Simulation summary

Compound & Space group & Case & Functional & Remark & Result \\
\hline
C$_2$H$_6$N$_{10}$O$_2$ & P-1, No. 2 & at a pressure of 6 GPa & rVV10 & - & calculated direct band gap 2.980 eV \\
Ca4Ni4Cd & C2/m & on the lattice of Ca4Ni4Ga & HISS & - & average DOS within approximately ±0.2 eV of the Fermi level 0.342 states/eV per atom \\
AsNiO$_3$ & Pnma, No. 62 & - & PET-OMat-S (machine-learned potential) & not the ground state & lowest optical phonon frequency at Γ (imaginary shown as negative) 47.71 cm^-1 \\
C$_{22}$H$_{15}$Br$_2$O$_6$P & P1, No. 1 & - & SevenNet-0+D3(BJ) (machine-learned potential) & - & formation energy from the elements -0.32 eV/atom \\